Calculated properties

Ni₄Eu₂GeSi₃ (P4mm, No. 99)
functional: DFT (r2SCAN)
resistivity–mean free path product along the worst axis: 17.8 ×10⁻¹⁶ Ω m²

Cu₃Pb₃Sr₃O₈Cl (Pm, No. 6)
functional: r2SCAN+U+rVV10
maximum spin moment within an atomic sphere: 0.58 Bohr magnetons

PtIr₅Ti₂ (Pbam, No. 55)
functional: DFT (r2SCAN)
Drude plasma energy ħΩ_p: 4.56 eV
square root of the mean-square Fermi velocity: 4.81 ×10⁵ m/s
resistivity–mean free path product (ρλ): 12.2 ×10⁻¹⁶ Ω m²
smallest intraband plasma frequency: 4.04 eV
max. plasma freq.: 5.06 eV
resistivity × MFP along the best axis: 9.94 ×10⁻¹⁶ Ω m²

Al₆PtGd₂Si₄ (R3̄m, No. 166)
functional: DFT (r2SCAN)
bulk elastic modulus: 90 GPa

V₃MnZn₂O₈ (C2/m, No. 12)
functional: r2SCAN+U
me* (6° from [001]): 1.0 mₑ
me* along b: 1.1 mₑ
electron mass in a direction 6° away from the perpendicular to the b–c plane: 2.8 mₑ

La6AuIn5 (Immm)
functional: DFT (r2SCAN)
formation energy from the elements: -0.65 eV/atom

Zn₂Ag₂KCl₇ (R32, No. 155)
functional: r2SCAN+rVV10
VB1–VB2 splitting: 0.00 eV

AgPd₈Ba₃ (R3m, No. 160)
functional: DFT (r2SCAN)
average interband ε₂ between 800 and 2500 nm: 23